Crystal & Space group & Method & Largest atomic magnetic moment [μ_B] & Magnetic polarization J [T] & Magnetic energy difference ΔE = E_other − EFM (lowest-energy other order) [meV per magnetic atom] \\
\hline
RuOClF2 & P4_2/mnm & r2SCAN+rVV10 & 1.17 & 0.00 & -205.4 \\
wurtz-stannite Ag2MnSnS4 & - & DFT (r2SCAN) & 4.18 & 0.00 & -7 \\